Computed values

According to r2SCAN + T-matrix and Boltzmann transport, an arsenic dopant on a zinc site in ZnInGaO$_{4}$ in R3m (ordered model, q = +1, n$_{def}$ = 1×10²⁰ cm⁻³, without phonon-carrier scattering) (remark: this method missed its lab check on dopants that give free carriers; the defect's scattering is probably a little low; the real, disordered material conducts heat much less well) has an average phonon-defect scattering rate at 0.5 THz of 0.056 ns⁻¹ and an average phonon-defect scattering rate at 1 THz of 1.2 ns⁻¹.
At the r²SCAN level, a mercury dopant on a titanium site in rutile (TiO$_{2}$) (total spin moment of 1 μB in the -1 charge state and 0 μB in the -2 charge state) (remark: one charge is never the lowest (negative U); depends on the cell's size; this method missed its lab check) shows a (2−/1−) double acceptor level above the valence band of 0.29 eV and a (2−/1−) double acceptor level below the conduction band of 1.93 eV.
At the r2SCAN on HSE06 geometries level, a niobium dopant on a hafnium site next to a scandium dopant on a hafnium site in baddeleyite-type HfO$_{2}$ (charge +1, spin 1/2, about C1 symmetry, nucleus: O with 2 Hf at 2.04 Å and 1 Sc at 2.13 Å, 2.71 Å from the atom with the most spin) (remark: in a test radical the isotropic part was over 25% off the all-electron value) shows an isotropic hyperfine parameter a for ¹⁷O of -12.0 MHz and a ¹⁷O anisotropic HFCC A$_{aniso}$ (A∥ = A$_{iso}$ + 2A_aniso) of -12.7 MHz.
According to r²SCAN, a chlorine dopant on a carbon site next to hydrogen in an interstitial position in 4H-SiC in P6$_{3}$mc (at the h site of C, total magnetic moment 1 μ_B for q = +1 and 0 μ_B for q = 0, metastable configuration for q = +1) (remark: depends on the cell's size; such values missed their lab check) has a photoluminescence linewidth at 0 K for recombination of a valence-band hole with the defect in charge state 0 of 0.44 eV.
At the rev-vdW-DF2 level, HF* → F* + H* on Al/Ru-terminated RuAl(110) shows a fluorine-hydrogen distance in the activated complex (bond being broken) of 1.11 Å, an imaginary frequency of the transition state (magnitude, rigid slab) of 411 cm⁻¹, a transition-state net Bader charge of the adsorbate of -0.38 e and a zero-point vibrational energy correction to the forward reaction barrier of -0.11 eV.
According to DD-RSH-CAM, a silver dopant on a gallium site in ordered Ga$_{0.5}$Al$_{0.5}$Sb in P$\bar{4}$m2 (atomically ordered alloy) (remark: spin-orbit coupling matters here, and is left out; may be too deep; less sure for a partly filled d or f shell) has a (1−/0) acceptor level above the valence band of 0.25 eV, a (1−/0) acceptor level below the conduction band of 0.91 eV, a (2−/1−) double acceptor level above the valence band of 0.57 eV and a (2−/1−) double acceptor level below the conduction band of 0.59 eV.
According to LAK on r2SCAN+rVV10 geometries, 2H-MoTe$_{2}$ (P63/mmc) doped on the Te site to S/(S + Te) = 6.25% (1.6×10²¹ cm⁻³) (neutral dopants periodically arranged in the layered bulk, cell fixed to the undoped r2SCAN+rVV10 one, spin-orbit interaction omitted) (remark: not checked against measurements) has a ΔE$_{V}$ on doping (host-core aligned) of 0.070 eV, a valence-band-edge spectral weight after doping of 93 % and a percentage contribution of sulfur to the valence band maximum (VBM) of 3.8 %.
According to PBEsol on r2SCAN geometries, an extra Pt atom in amorphous Hf41Si11N48 (relaxed from the largest voids, mean over sites) (remark: the same calculation in r2SCAN missed its lab check; a learned potential made the glass; single hops understate the barrier to diffusion) has a minimum single-hop barrier of 1.41 eV and an E$_{sol}$ at the saddle point of the easiest hop, referenced to bulk Pt of 0.51 eV.
At the r²SCAN level, Zn migration by the vacancy mechanism in NbC in Fm-3m (on Nb's site, paired with a vacancy of Nb) (remark: not checked against measurements) shows a solute–vacancy binding energy (positive = attractive) of -0.08 eV.
According to GGA-PBEsol, the band of the Hf-O stretch of OH bonded to Hf (mixed with the motion of the slab's own bonds; 3 modes per cell) at the reacting site before the step O-H* + O-Hf(OH)3* → (O)2Hf(OH)2* + H2O (earlier: HfCl4 binds at O-H and loses Cl as HCl, then H2O replaces the grafted group's Cl with OH, releasing HCl (three times)) on hydroxylated α-Al2O3(0001), with 15.3 bridging OH per nm² (1.4 nm² cell) has an average interatomic distance in the bonds that stretch of 2.000 Å.
According to r2SCAN on HSE06 geometries, a magnesium dopant on a zirconium site next to a silicon dopant on a zirconium site in monoclinic ZrO$_{2}$ in P2$_{1}$/c (charge -1, spin 1/2, about C1 symmetry, nucleus: O with 3 Zr at 2.09 to 2.17 Å, 2.71 Å from the atom with the most spin) (remark: this charge is never the stable one) has a ¹⁷O quadrupole coupling constant of 1.08 MHz and an atomic spin population (Voronoi partitioning) of 0.046 electrons.
According to HISS, a nickel dopant on a boron site in BN in F$\bar{4}$3m (total spin moment of 3 μB in the 0 charge state and 2 μB in the -1 charge state) has a mass-weighted structural difference ΔQ = (Σ m$_{i}$ ΔR_i²)^½ between charge states 0 and -1 of 0.68 amu^½ Å and a maximum atomic displacement between charge states 0 and -1 of 0.09 Å.
At the r²SCAN level, molybdenum interstitial in amorphous ZrSiO$_{4}$ (charge state +4, averaged over the lowest-energy site in each cell) (remark: this method missed its lab check; a learned potential made the glass) shows a d$_{NN}$ of Mo of 1.82 Å.
According to r2SCAN+rVV10, InMe3 adsorbed on α-cristobalite SiO2(101) with 4.9 NH2 per nm² (0.61 intact molecules per nm²) (remark: the surface is metastable, as it has a lower form) has a shortest adsorbate–surface In–N distance of 2.37 Å and a largest change in In-C bond length on adsorption of 0.026 Å.
According to optB88-vdW//rev-vdW-DF2, an Al(C$_{2}$H$_{5}$)$_{3}$ adsorbate on Al-terminated Al$_{3}$Ta(110) bearing 17.9 Ta atoms nm⁻² (1.4 nm² surface supercell) (remark: the same calculation in rev-vdW-DF2 missed its lab check on clean surfaces; an adsorbed state may be short-lived; it may split as it lands) has an adsorbate binding energy (negative = attractive) of -3.23 eV.
At the TASK on r2SCAN geometries level, GaP (F-43m) with Zn on 6.25% of the Ga sites (1.5×10²¹ cm⁻³) (periodic array of neutral dopants, at the undoped r2SCAN lattice, no spin-orbit coupling) (remark: the same calculation in HSE06 missed its lab check) shows a calculated bandgap shift of the undoped host with the same number of holes and a uniform compensating background of 0.047 eV, an optical mass m$_{opt}$ with the acceptors replaced by host atoms and jellium at the same hole count of 0.465 m0 and an unscreened plasma energy of the undoped host at the same hole concentration with a jellium background of 2.14 eV.
At the PBE0-D3(BJ) on r2SCAN+rVV10 geometries level, the reaction Si-O + CH3OH → Si-OCH3 + H-O of one molecule with one Si-O bond in a-SiOCN containing 11 at.% H (Si$_{40}$O$_{40}$N$_{18}$C$_{10}$H$_{14}$ cell) (one bond chosen as representative, 1.6 Å long, coordination 3 O + 1 C at the attacked Si and 2 Si at the leaving O, angle at that O 120°) (remark: the glass is a bond-switching model; the attacked bond doesn't fully break) shows a calculated E$_{g}$ (supercell, Γ, product state) of 6.23 eV.
According to RPBE//rev-vdW-DF2, the reaction Cu(hfac)(vtms)* → Cu(hfac)* + vtms* on Al/Cu-terminated η2-CuAl(001) (axes b < c < a) (hfac: hexafluoroacetylacetonate, vtms: vinyltrimethylsilane, SiC5H12) (remark: this method puts whole depositions too far uphill) has a ΔE$_{rxn}$ (species adsorbed separately) of -0.73 eV.
At the r²SCAN level, TaC in Fm$\bar{3}$m (tensile loading in the [110] direction, uniaxial stress state) (remark: past the first instability in r2SCAN) shows a transverse strain ε_[001] under an applied tensile strain of 10% of -1.4 %, a transverse strain ε_[001] under an applied tensile strain of 12.5% of -1.8 %, a transverse strain ε_[001] under an applied tensile strain of 15% of -2.2 %, a transverse strain ε_[001] under an applied tensile strain of 17.5% of -2.7 %, a transverse strain ε_[001] under an applied tensile strain of 20% of -3.2 % and a transverse strain ε_[001] under an applied tensile strain of 22.5% of -3.6 %.
According to RPBE//r2SCAN+rVV10, the etch step (*Si)2SiBr2 + F(g) → (*Si)SiBr2F + *Si• (F• breaking the Si-Si back bond; once the site has reacted with 1 Br2) on Si(100) 2×1 with both atoms of every dimer bearing one Br (surface unit cell of 1.18 nm²) (remark: not checked against measurements; includes the strain of a crowded layer; one ligand starts as a bridge to another atom; other bonds change too) has a reaction energy ΔE = E(product) − E(separated reactants), most favorable site found of -4.25 eV.
At the GGA-PBEsol level, perovskite CaTiO3 with 4 Sr for Ca and 4 Zr for Ti in 8 formula units (one quasi-random cell, stress-free, space group P1, pseudocubic axes a ≤ b ≤ c) (remark: not checked against measurements; the perovskite cell's tilts and polarity may come from its cation order) shows a max. cell-angle deviation from 90° of 0.2 degrees.
According to HSE, tungsten substituting for zinc near the interface of amorphous Al$_{2}$O$_{3}$ on amorphous InGaZn$_{4}$O$_{7}$ (distance from interface 1 into the amorphous Al$_{2}$O$_{3}$: 0.0 Å) (remark: one site in one model; one charge is only metastable; this method missed its lab check) has a (+3/+2) charge transition level above the a-InGaZn$_{4}$O$_{7}$ VBM of 2.52 eV, a (+2/+1) charge transition level above the a-InGaZn$_{4}$O$_{7}$ VBM of 3.06 eV and a (+1/0) charge transition level above the a-InGaZn$_{4}$O$_{7}$ VBM of 3.44 eV.
At the rev-vdW-DF2 level, the reaction Ir(MeCp)(cod)* → Ir(cyclo[C(CH2)CHCHCHCH])(cod)* + H* on Ir(111) precovered with 5.0 O per nm² (1.61 nm² cell, cod: 1,5-cyclooctadiene) shows a carbon-hydrogen distance in the activated complex (bond being broken) of 1.47 Å, an imaginary frequency of the transition state (magnitude, rigid slab) of 834 cm⁻¹, a transition-state net Bader charge of the adsorbate of 0.42 e and a zero-point vibrational energy correction to the forward reaction barrier of -0.12 eV.
According to GGA-PBEsol, vacancy-compensated Cr-doped Pca2₁ Hf$_{0.5}$Zr$_{0.5}$O$_{2}$, Cr on 18.8% of cation sites and vacancies on 4.69% of O sites (no applied stress, one quasirandom Hf$_{13}$Zr$_{13}$Cr$_{6}$O$_{61}$ supercell, single-domain homogeneous reversal, Pbcm-mediated, O crossing from one side of the cation planes to the other) (remark: not checked against measurements; an electronic state is unsure) has a polarization reversal barrier of 192.0 meV per formula unit, a ΔE between final and initial polarization states, E$_{final}$ − E$_{initial}$, with dopants kept on their original sites of 20.7 meV per formula unit and a P$_{s}$ = ΔP/2 along the c axis of 80.9 μC cm⁻².
According to harmonic transition-state theory on RPBE//rev-vdW-DF2, the reaction PtCl2(CO)2* → PtCl(CO)2* + Cl* on Si-terminated PtSi(011) (axes b < a < c) precovered with 17.7 Pt per nm² (slab area 1.58 × 10⁻¹⁴ cm² per cell) (remark: the surface itself rearranges; an adsorbed state may be short-lived; may be too fast, as any rise to the separated fragments isn't counted) has a base-10 logarithm of the forward reaction rate constant in s⁻¹ at 200 °C of 10.6, a base-10 logarithm of the forward reaction rate constant in s⁻¹ at 300 °C of 10.9 and a base-10 logarithm of the forward reaction rate constant in s⁻¹ at 400 °C of 11.2.
At the r2SCAN+rVV10 level, Mn_6 cluster on the clean InP(110) surface (most stable structure located, not reacted with the substrate) (remark: this method missed its lab check; includes a change of depth between the clusters; a larger cell may hold a lower, longer shape; rests on an intact structure that is metastable against reacting with the surface; the flat form isn't level) shows a splitting energy into 4-atom + 2-atom adsorbed clusters of -0.69 eV and a splitting energy into 3-atom + 3-atom adsorbed clusters of -0.45 eV.
At the r2SCAN with semicore states level, an In atom (bonded to 5 O at 2.06 to 2.22 Å) in amorphous In-Ga oxide (In:Ga = 2:1) (defect-free, quenched sample 5) (remark: such values missed their lab check, which had only other elements; a learned potential made the glass) shows a ¹¹⁵In nuclear quadrupole coupling constant (C_Q) of 173 MHz.
At the BEEF-vdW on rev-vdW-DF2 geometries level, an ordered monolayer of the amine C8H19N (R-NH2 → RNH2*, R = octyl) on bare Pd(111) (5.09 molecules per nm², 1 per cell) (remark: not checked against measurements; r2SCAN+rVV10's magnetism here may be an artefact) shows a grafting energy per molecule from the vapour onto the ungrafted surface (favourable when negative) of -0.81 eV and a bare-surface work function Φ$_{0}$ of 5.48 eV.
At the r2SCAN on r2SCAN+rVV10 geometries level, a surface Ga atom (bonded to 3 As, and to N of the adsorbate; 0.2 Å below the adsorbate-free surface's top heavy atom) beside intact adsorbed SiH(NMe2)3 on bare (110) face of GaAs (surface concentration Γ = 0.74 nm⁻²) shows a Ga Bader charge (ground state) of 0.84 e and a Bader charge on Ga in the core-hole state, including the charge of the hole of 0.80 e.
According to r²SCAN, an In atom (bonded to 6 O; 3.97 Å from the defect) at interstitial H (charge -1; as a hydroxyl; nearest metals In at 2.5 Å, In at 2.7 Å, In at 2.8 Å, Ga at 2.8 Å and Ga at 2.9 Å) in amorphous In-Ga-Zn oxide (In:Ga:Zn = 10:1:1) (remark: such values missed their lab check, which had only other elements; a learned potential made the glass; it may ionize in a larger cell; metals trap two of the electrons, and in HSE06 such forms are almost never as stable as charge +1) has a ¹¹⁵In nuclear quadrupole coupling constant (C_Q) of -196 MHz and an electric-field-gradient (EFG) asymmetry η of 0.25.
At the r²SCAN level, one F atom captured by the Si monovacancy in MoSi$_{2}$ in I4/mmm (fluorine with 1 Mo and 4 Si in its coordination shell) shows a net Bader charge of fluorine of -0.78 e and a Bader atomic volume of fluorine of 9.5 Å3.
According to optB86b-vdW on r2SCAN geometries, vacancy-mediated migration of potassium in IrO$_{2}$ in P4$_{2}$/mnm (on the Ir sublattice, in a pair with one Ir vacancy) (remark: the same calculation in r2SCAN missed its lab check; a structure wasn't relaxed in its final electronic state; an upper bound) has an E$_{a}$ for diffusion at constant c$_{v}$ of 3.79 eV.